Computed values

1. cubic SrPd₂(100) on a tetragonal TiAl₃(001) substrate: r2SCAN+rVV10 work of separation 3.35 J/m², shortest distance across 2.52 Å, contact potential -0.38 eV
2. Ti₂Pd in contact with ZnO(101̄0): r²SCAN interface energy -1.62 J/m²
3. Ru2P on AlN(10-10): r²SCAN interface energy 2.18 J/m²
4. cubic AlP(111)A on a cubic AlAs(111)B substrate, coincidence cell 4: HSE06 (remark: not checked against measurements) valence offset (film less substrate) -0.71 eV, conduction offset (film less substrate) -0.43 eV
5. monoclinic V₂O₅(001) on a tetragonal Sr₃SiO₅(101) substrate: r2SCAN+rVV10 with HSE06 band edges valence offset (film less substrate) -1.90 eV, conduction offset (film less substrate) -4.67 eV
6. TaSi₂ in contact with Si(001), with segregated Er: r²SCAN interface energy 1.29 J/m²
7. In₀.₅₆₂₅Ga₀.₄₃₇₅As₀.₇₅Sb₀.₂₅/In₀.₅₆₂₅Al₀.₄₃₇₅As₀.₇₅Sb₀.₂₅ interface on InP(001): HSE06 + SOC electron barrier from the first layer into the second 0.393 eV, hole barrier from the first layer into the second 0.220 eV, calculated first layer's gap 0.372 eV, calculated second layer's gap 0.986 eV
8. tetragonal GeO₂(100) on an orthorhombic As₂SO₆(001) substrate: r2SCAN+rVV10 work of separation 0.30 J/m², shortest distance across 2.68 Å, interface dipole 0.38 eV
9. hexagonal Ta₃AlC₂(0001) on an orthorhombic LiB₃O₅(100) substrate: r2SCAN+rVV10 shortest distance across 2.17 Å, interface dipole 0.82 eV
10. NiP3 on InAlAs2(001): r2SCAN with HSE06 band edges (remark: this method failed its lab check) electron barrier 0.53 eV, hole barrier 0.83 eV
11. ScRe₂ in contact with 4H-SiC(0001): r²SCAN interface energy 0.70 J/m²
12. Ta₀.₆Nb₀.₄O₁.₅₂N₀.₆₅ on GaN: r²SCAN (remark: a learned potential made the glass) insulator density 6.483 g/cm³, insulator's optical permittivity 5.539
13. In₀.₅Al₀.₅As₀.₆₂₅Sb₀.₃₇₅/AlAs₀.₁₈₇₅Sb₀.₈₁₂₅ interface on Al₀.₁₂₅Ga₀.₈₇₅Sb(001): HSE06 + SOC electron barrier from the first layer into the second 0.515 eV, hole barrier from the first layer into the second -0.026 eV, calculated first layer's gap 0.942 eV, calculated second layer's gap 1.431 eV
14. Al₀.₈₇₅Ga₀.₁₂₅As/In₀.₅Ga₀.₅P interface on AlAs(001): HSE06 + SOC electron barrier from the first layer into the second -0.036 eV, hole barrier from the first layer into the second -0.020 eV, calculated first layer's gap 1.983 eV, calculated second layer's gap 1.926 eV
15. cubic LaCd(110) on a tetragonal InGaSb₂(100) [zincblende (110)] substrate: r2SCAN+rVV10 shortest distance across 2.89 Å, interface dipole -0.77 eV
16. amorphous Be0.9Zr0.1O1.1 on GaN: r2SCAN with hybrid band edges (remark: a learned potential made the glass; this method failed a lab check: barrier for electrons) electron barrier 2.672 eV